Simulation summary

defect chalcopyrite HgAl2Te4 was studied in PBE, where its mean electron mass equals 0.14 electron masses.